Calculated properties

crystal & space group & method & remark & result \\
\hline
Zr$_{2}$TiV & Fm$\bar{3}$m & DFT (r2SCAN) & - & absorption of a small sphere in water (400 to 700 nm) 13 μm²/μm³; absorption of a small sphere in water (700 to 1350 nm) 5.8 μm²/μm³ \\
Sc$_{4}$RhPt$_{2}$ & R$\bar{3}$m & DFT (r2SCAN) & - & reflectance (450 nm) 34 %; reflectance (550 nm) 48 %; reflectance (633 nm) 53 %; reflectance (650 nm) 55 % \\
BaPd$_{2}$In$_{3}$ & Cmcm & DFT (r2SCAN) & - & shear modulus 24.2 GPa; Young's modulus 64.6 GPa; Poisson ratio 0.34; density 7.96 g/cm³; hydrostatic bulk modulus 63.6 GPa; universal anisotropy index 0.58 \\
LiNiSnO$_{4}$ & Imma & r²SCAN+U & - & energy above hull 40 meV/atom; density 5.36 g/cm³; formation energy with spin-orbit coupling -1.664 eV/atom \\
barium tetrafluorobromate & I$\bar{4}$ & DFT (r2SCAN) & - & computed least direct gap slope with log volume 1.00 eV; hydrostatic bulk modulus 20.2 GPa \\
ScMgZr$_{2}$O & P4/mmm & DFT (r2SCAN) & metallic, and in good metals electrons carry most of the heat & bulk over shear modulus 2.26; longitudinal sound speed 6.03 km/s; transverse sound speed 3.18 km/s; mean sound speed 3.56 km/s; Debye temperature 404 K; minimum lattice thermal conductivity 1.0 W/(m K) \\
Sr$_{2}$YCu$_{3}$O$_{7}$ & Pmmm & hybrid DFT (HSE06) & - & sizes of the largest moments within atomic spheres (Cu) 0.68 μB \\
α-copper molybdate & - & hybrid DFT (HSE06) & - & computed least direct gap 3.82 eV \\